Crystal; System; Method; Result
the product complex of the gas-phase silylation Cu(iPr-amd) + SiHCl3 → Cu(SiCl3) + HiPr-amd; "singlet; HiPr-amd: N,N'-diisopropylacetamidine, iPr-amd: N,N'-diisopropylacetamidinate"; ωB97X-D3(BJ); "Cu-N internuclear distance for the bond broken in going from reactants to products 1.96 Å; Cu-N Mayer bond order (bond broken by the reaction) 0.55; H-Si internuclear distance for the bond broken in going from reactants to products 5.93 Å; H-Si Mayer bond order (bond broken by the reaction) 0.00; d(Cu–Si) for the bond formed by the reaction 2.23 Å; Mayer bond order (MBO) of the Cu–Si bond created during the reaction 0.98"
product complex of the gas-phase ligand exchange Cu(iPr-amd) + SiH2Cl2 → CuH + SiHCl2N(C(CH3)(NCH(CH3)2))(CH(CH3)2); "singlet; iPr-amd: N,N'-diisopropylacetamidinate"; ωB97X-D3(BJ); "Cu-N internuclear distance for the bond broken in going from reactants to products 1.97 Å; Cu-N Mayer bond order (bond broken by the reaction) 0.40; Si-H internuclear distance for the bond broken in going from reactants to products 3.79 Å; Si-H Mayer bond order (bond broken by the reaction) 0.00; d(Cu–H) for the bond formed by the reaction 1.51 Å; Mayer bond order (MBO) of the Cu–H bond created during the reaction 0.98"